HfZrBiAs [P-6m2] by r²SCAN -> resistivity × MFP, worst axis 56.9 ×10⁻¹⁶ Ω m²
orthorhombic BaPd5As3 [Cmcm] by r²SCAN -> resistivity × MFP, worst axis 45.0 ×10⁻¹⁶ Ω m²
CaN2 [C2/c] by r²SCAN -> resistivity × MFP, worst axis 368 ×10⁻¹⁶ Ω m²
trigonal BaYNi2P2 [P-3m1] by r²SCAN -> resistivity × MFP, worst axis 109 ×10⁻¹⁶ Ω m²
tetragonal Sr2Ir2InSi [P4mm] by r²SCAN -> resistivity × MFP, worst axis 24.1 ×10⁻¹⁶ Ω m²
orthorhombic La2AuSn [Amm2] by r²SCAN -> resistivity × MFP, worst axis 37.0 ×10⁻¹⁶ Ω m²
LaMgCu2Al [I-4m2] by r²SCAN -> resistivity × MFP, worst axis 14.3 ×10⁻¹⁶ Ω m²
tetragonal Ca2PtGe2 [P4/mbm] by r²SCAN -> resistivity × MFP, worst axis 58.8 ×10⁻¹⁶ Ω m²